DFT results

With LDA, we obtain for FePS4 (C2/m) an electronic density of states near the Fermi level (within about 0.2 eV) of 0.426 states/eV per atom, a near-E_F spin polarization of -96.37 % and a max. atomic spin moment m_s of 0.962 μ_B.

With revTPSS, we obtain for niobium (Fd-3m) an electronic density of states near the Fermi level (within about 0.2 eV) of 0.990 states/eV per atom.

Calculations on CuNiCo2 (P4mm) with HSE06 yield an electronic density of states near the Fermi level (within about 0.2 eV) of 0.327 states/eV per atom, a near-E_F spin polarization of -40.49 % and a max. atomic spin moment m_s of 2.127 μ_B.

With r2SCAN+rVV10, we obtain for PdPt5Ta4 (P4/mmm) (+1.5% [100] uniaxial strain) an electronic density of states near the Fermi level (within about 0.2 eV) of 0.609 states/eV per atom and a uniaxial stress σ (positive in tension) of 4.648 GPa.

With r2SCAN, we obtain for AlMg2 (Cmcm) (remark: doubtful) an electronic density of states near the Fermi level (within about 0.2 eV) of 0.434 states/eV per atom.

Calculations on Sn3In2Ag3 (R-3m) with HISS (remark: doubtful: it relaxed to a cell whose proportions differ from the given one's by over 8%) yield an electronic density of states near the Fermi level (within about 0.2 eV) of 0.290 states/eV per atom.

With PBEsol, we obtain for Fe2Cu4InGa (P4/mmm) (on the lattice of Fe2Rh4InGa) an electronic density of states near the Fermi level (within about 0.2 eV) of 0.978 states/eV per atom, a near-E_F spin polarization of -70.90 %, a max. atomic spin moment m_s of 2.791 μ_B, a magnetocrystalline anisotropy energy (MAE, easy axis positive) of 0.011 meV per atom, a volumetric magnetocrystalline anisotropy K_mc (positive for easy axis, negative for easy plane) of 0.132 MJ/m³ and a m_L (most magnetic element) of 0.107 μ_B.

With r2SCAN, we obtain for IrRu3 (Immm) an electronic density of states near the Fermi level (within about 0.2 eV) of 1.548 states/eV per atom and a mean Fermi speed of 3.197 10⁵ m/s.

With r2SCAN, we obtain for CoNi2InSb (P-6m2) (+0.75% uniaxial strain along [1-100]) an electronic density of states near the Fermi level (within about 0.2 eV) of 0.857 states/eV per atom, a strain-induced change in total energy of 0.312 meV per atom and a uniaxial stress σ (positive in tension) of 1.006 GPa.

Calculations on Pt6Cu2Zn (Fmmm) with PBEsol yield an electronic density of states near the Fermi level (within about 0.2 eV) of 0.917 states/eV per atom, a shear modulus (VRH average) of 77.56 GPa, a Hill Young's modulus E_H of 210.2 GPa, a Voigt-Reuss-Hill Poisson ratio ν_VRH of 0.355, a longitudinal acoustic velocity (polycrystalline average) of 4.379 km s⁻¹ and a S-wave velocity of the polycrystalline material of 2.077 km s⁻¹.

With LDA, we obtain for strontium (Im-3m) ((111)-plane biaxial strain: -1.5%) an electronic density of states near the Fermi level (within about 0.2 eV) of 0.982 states/eV per atom, a mean Fermi speed of 3.330 10⁵ m/s, a strain-induced change in total energy of 2.642 meV per atom and an avg. in-plane stress (+ = tension) of -0.588 GPa.

With HSEsol, we obtain for face-centered cubic gold ((111)-plane biaxial strain: +1.5%) an electronic density of states near the Fermi level (within about 0.2 eV) of 0.232 states/eV per atom and a mean Fermi speed of 16.50 10⁵ m/s.

Calculations on gamma''-NbNi3 (I4/mmm) (-1% uniaxial strain along [001]) with PBEsol yield an electronic density of states near the Fermi level (within about 0.2 eV) of 0.417 states/eV per atom, a mean Fermi speed of 4.052 10⁵ m/s, a strain-induced change in total energy of 0.892 meV per atom and a uniaxial stress σ (positive in tension) of -2.187 GPa.

Calculations on PdTa2S6 (C2/m) ((001)-plane biaxial strain: -0.75%) with rVV10 yield an electronic density of states near the Fermi level (within about 0.2 eV) of 0.140 states/eV per atom, a strain-induced change in total energy of 0.870 meV per atom and an avg. in-plane stress (+ = tension) of -0.908 GPa.

With PBEsol, we obtain for NbPb2O4 (I4/mmm) an electronic density of states near the Fermi level (within about 0.2 eV) of 0.375 states/eV per atom.

Calculations on Hf5RhRu4 (P4/mmm) with HSE06 yield an electronic density of states near the Fermi level (within about 0.2 eV) of 0.208 states/eV per atom.

With optB86b-vdW, we obtain for SRO (I4/mcm) an electronic density of states near the Fermi level (within about 0.2 eV) of 0.509 states/eV per atom, a near-E_F spin polarization of -20.38 % and a max. atomic spin moment m_s of 1.169 μ_B. As measured, SrRuO3 (perovskite, Pnma) has an ordered moment of 1.4 μB (for Ru, neutron diffraction).

With LDA, we obtain for ZrInAl2 (P4/mmm) an electronic density of states near the Fermi level (within about 0.2 eV) of 0.498 states/eV per atom.

With PBEsol, we obtain for Ni2CoNb3Si3 (P3m1) ((0001)-plane biaxial strain: -1%) (remark: doubtful: the average over energy may be far from the value at the Fermi level itself, and can even change the other way) an electronic density of states near the Fermi level (within about 0.2 eV) of 0.517 states/eV per atom.

Calculations on PtPd5La2Si (Cm) with PBEsol yield an electronic density of states near the Fermi level (within about 0.2 eV) of 0.372 states/eV per atom.

With LDA, we obtain for Ga3Co7 (C2/m) an electronic density of states near the Fermi level (within about 0.2 eV) of 1.135 states/eV per atom, a near-E_F spin polarization of -52.62 % and a max. atomic spin moment m_s of 1.518 μ_B.

With PBEsol, we obtain for BaRu2Ga5 (Immm) an electronic density of states near the Fermi level (within about 0.2 eV) of 0.608 states/eV per atom.

Calculations on Ta2WS2Se4 (P3m1) with OFR2 yield an electronic density of states near the Fermi level (within about 0.2 eV) of 0.537 states/eV per atom.

With HSE12s, we obtain for Bi4Ag2Au (C2/m) an electronic density of states near the Fermi level (within about 0.2 eV) of 0.321 states/eV per atom.

With r2SCAN+D3(BJ), we obtain for Zr3Se2 (I4/mmm) (pressurized to 1.5 GPa) an electronic density of states near the Fermi level (within about 0.2 eV) of 0.333 states/eV per atom.

With OFR2, we obtain for L12 Cu3Pd (remark: doubtful: the k-mesh, or the interpolation on it, may be too coarse) an electronic density of states near the Fermi level (within about 0.2 eV) of 0.384 states/eV per atom and a mean Fermi speed of 6.922 10⁵ m/s.

With PBEsol, we obtain for B2 lanthanum arsenide an electronic density of states near the Fermi level (within about 0.2 eV) of 0.555 states/eV per atom and a mean Fermi speed of 3.550 10⁵ m/s.

Calculations on AgNiPd6 (P4/mmm) (+0.5% [001] uniaxial strain) with vdW-DF2 yield an electronic density of states near the Fermi level (within about 0.2 eV) of 1.450 states/eV per atom, a near-E_F spin polarization of -38.64 % and a max. atomic spin moment m_s of 0.734 μ_B.

Calculations on Re7Nb2 (P-3m1) with TM yield an electronic density of states near the Fermi level (within about 0.2 eV) of 0.816 states/eV per atom.

Calculations on Ag3Sb2 (Ibam) with LDA yield an electronic density of states near the Fermi level (within about 0.2 eV) of 0.419 states/eV per atom.

Calculations on Li2CaAg2Sb2 (R-3m) (on the lattice of Li2CaAg2As2) with r2SCAN yield an electronic density of states near the Fermi level (within about 0.2 eV) of 0.147 states/eV per atom.

With LDA, we obtain for Sn4Cu2Ni (C2/m) an electronic density of states near the Fermi level (within about 0.2 eV) of 0.361 states/eV per atom.